DFT results

formula  system  functional  remark  result
C dangling bond with three Si back-bonds and added SH near the SiO$_{2}$ interface on the polar faces of 4H-SiC  d = 1.0 Å into 4H-SiC, interface 2: SiO$_{2}$/C-face 4H-SiC(000-1)  HSE06  one site in one model; the site was built around H, so may be tight; a lower structure may be missing; a nearby site is lower; a lower state of another sort isn't counted; its depth differs with its charge; not checked against measurements  binding energy (positive if bound) relative to a free SH radical (charge +1 before and after) 1.38 eV; binding energy (positive if bound) relative to a free SH radical (Fermi level at the VBM of 4H-SiC) 1.19 eV
Si dangling bond (backed by two O and one Si) with added SH near the interface of SiO2 on Si0.75Ge0.25(110) strained to Si  within non-crystalline SiO$_{2}$, 1.4 Å from interface no. 1  HISS  one site in one model; the site was built around H, so may be tight; a lower structure may be missing; its depth differs with its charge; not checked against measurements  binding energy (positive if bound) relative to a free SH radical (charge 0 before and after) 3.05 eV; binding energy (positive if bound) relative to a free SH radical (Fermi level at the VBM of Si0.75Ge0.25) 2.57 eV; binding energy (positive if bound) relative to a free SH radical (Fermi level at mid-gap of Si0.75Ge0.25) 3.05 eV; binding energy (positive if bound) relative to a free SH radical (Fermi level at the CBM of Si0.75Ge0.25) 3.05 eV